Simulation summary

| crystal | space group | system | functional | remark | result |
|---|---|---|---|---|---|
| AgZn5 | Cmmm, No. 65 | - | LDA (VWN) | - | density of states within about 0.2 eV of the Fermi energy 0.298 states/eV per atom |
| FeZnPb2O6 | R3, No. 146 | - | r2SCAN meta-GGA | - | density of states within about 0.2 eV of the Fermi energy 0.181 states/eV per atom; spin polarization P close to the Fermi level -82.47 %; maximum local spin moment 3.977 μB |
| Ti4WCu3 | P4/mmm, No. 123 | -4.5% (100) biaxial strain, out-of-plane dimension fixed | r2SCAN meta-GGA | - | density of states within about 0.2 eV of the Fermi energy 0.764 states/eV per atom; spin polarization P close to the Fermi level 1.12 %; maximum local spin moment 0.704 μB; elastic strain energy 67.31 meV atom⁻¹; half-trace of the in-plane stress tensor (compression negative) -17.08 GPa |
| Ag4Al5 | P-1, No. 2 | - | HSE12s+SOC | - | density of states within about 0.2 eV of the Fermi energy 0.261 states/eV per atom |
| Ti3CoPt2Si3 | P3m1 | +1% biaxial strain in the (0001) plane | revTPSS | - | density of states within about 0.2 eV of the Fermi energy 0.596 states/eV per atom |
| Hf5Ag3 | P4/mmm | - | DFT (PBEsol) | - | density of states within about 0.2 eV of the Fermi energy 0.636 states/eV per atom |
| TlFeSe2 | C2/m, No. 12 | [010] axis strained uniaxially by -3% | r2SCAN meta-GGA | not the ground state; doubtful | density of states within about 0.2 eV of the Fermi energy 0.759 states/eV per atom; elastic strain energy 6.871 meV atom⁻¹; uniaxial normal stress (compression negative) -2.903 GPa |
| HfZrNi2Au | Cmmm | -1% biaxial strain in the (001) plane | revTPSS | doubtful | density of states within about 0.2 eV of the Fermi energy 0.605 states/eV per atom |
| ZnSe | Fm-3m | - | DFT-LDA | - | density of states within about 0.2 eV of the Fermi energy 0.371 states/eV per atom; average electron speed at the Fermi level 4.971 10⁵ m/s |
| bcc Sr | - | - | WC | - | density of states within about 0.2 eV of the Fermi energy 1.397 states/eV per atom; average electron speed at the Fermi level 2.581 10⁵ m/s |
| TeS | P6_3mc, No. 186 | - | DFT (PBEsol) | - | density of states within about 0.2 eV of the Fermi energy 0.385 states/eV per atom; average electron speed at the Fermi level 2.554 10⁵ m/s; relative energy E_rel (reference: P1 structure) 411.2 meV atom⁻¹ |
| Mg2ZrCu | I4/mmm | - | DFT-LDA | - | density of states within about 0.2 eV of the Fermi energy 0.496 states/eV per atom |
| TiNi3 | Pmmn, No. 59 | P = 5 GPa | MS-PBEl | doubtful: the average over energy may be far from the value at the Fermi level itself, and can even change the other way | density of states within about 0.2 eV of the Fermi energy 0.463 states/eV per atom |
| ScZrN | P-6m2, No. 187 | - | DFT (PBEsol) | - | density of states within about 0.2 eV of the Fermi energy 0.364 states/eV per atom |
| C15 ZrCr2 | Fd-3m, No. 227 | - | LAK | - | density of states within about 0.2 eV of the Fermi energy 0.571 states/eV per atom |
| Sr2Cu3O5 | Immm, No. 71 | shear strain of +2.25% between the [010] and [001] directions | DFT (PBEsol) | - | density of states within about 0.2 eV of the Fermi energy 0.497 states/eV per atom; elastic strain energy 1.352 meV atom⁻¹; shear stress σs 1.559 GPa |
| Ti2InN | P63/mmc | - | r2SCAN meta-GGA | - | density of states within about 0.2 eV of the Fermi energy 0.536 states/eV per atom |
| BaIrPtO6 | P312, No. 149 | - | DFT-LDA | - | density of states within about 0.2 eV of the Fermi energy 0.674 states/eV per atom; spin polarization P close to the Fermi level -4.30 %; maximum local spin moment 0.993 μB |
| NbTi2SSe5 | P3m1, No. 156 | - | MS-PBEl | - | density of states within about 0.2 eV of the Fermi energy 0.380 states/eV per atom |
| CdIrNiGa | F-43m, No. 216 | - | HSEsol | - | density of states within about 0.2 eV of the Fermi energy 0.343 states/eV per atom; average electron speed at the Fermi level 8.565 10⁵ m/s |
| Hf3Zr3PdSb2 | P-62m, No. 189 | - | HSE03+SOC | - | density of states within about 0.2 eV of the Fermi energy 0.504 states/eV per atom |
| FeB2 | P6/mmm, No. 191 | - | WC | - | density of states within about 0.2 eV of the Fermi energy 0.775 states/eV per atom; average electron speed at the Fermi level 2.854 10⁵ m/s; spin polarization P close to the Fermi level -56.86 %; maximum local spin moment 0.614 μB |
| CrNiSn | F-43m | - | MS-PBEl | not the ground state | density of states within about 0.2 eV of the Fermi energy 1.045 states/eV per atom; average electron speed at the Fermi level 3.390 10⁵ m/s; spin polarization P close to the Fermi level 24.51 %; maximum local spin moment 3.341 μB |
| GeSeTe | Immm, No. 71 | P = 3 GPa | DFT-LDA | - | density of states within about 0.2 eV of the Fermi energy 0.363 states/eV per atom |